Computed values

[r²SCAN] calcium aluminum silicide (Ca6AlSi2) (space group Immm, #71): formation enthalpy = -0.37 eV/atom
[r²SCAN] Li2Ti2CoIrSi2 (space group P-4m2, #115): atomic volume = 12.4 A^3/atom
[r²SCAN+U] Fe3O4 (space group Imma): avg. Bader vol. (Fe) = 8.6 Å^3, avg. Bader vol. (O) = 12.3 Å^3
[r²SCAN+U] cesium copper iron fluoride (CsCuFeF6) (space group P-1, #2): Cu–F nearest-neighbor distance = 1.89 Å, Fe–F nearest-neighbor distance = 1.91 Å, Cs–F nearest-neighbor distance = 3.06 Å
[r²SCAN] zirconium zinc silicide (ZrZnSi) (space group Pnma, #62): ratio of absorption cross-section to particle volume for a small sphere suspended in water at wavelengths of 400 to 700 nm = 12 μm²/μm³, ratio of absorption cross-section to particle volume for a small sphere suspended in water at wavelengths of 700 to 1350 nm = 4.7 μm²/μm³
[r²SCAN+U] sodium iron fluoride (Na6FeF8) (space group Immm, #71): electron density-of-states effective mass = 0.36 m_0, 300 K effective density of conduction-band states N_C = 5.5e+18 cm⁻³, energy distance to the next-lowest conduction band with the same spin orientation = 4.34 eV, absolute energy difference between the majority- and minority-spin conduction band edges = 0.15 eV, DOS effective mass m*_DOS (holes) = 21 m_0, effective DOS N_v (T = 300 K) = 2.4e+21 cm⁻³
[r²SCAN+rVV10] Y5PSe5 (space group C2/m, #12): density of states at the Fermi energy = 0.28 per eV per atom
[r²SCAN] strontium uranium oxide (Sr2UO5) (space group P21/c, #14): calculated direct gap E_g,dir with spin-orbit coupling included = 2.11 eV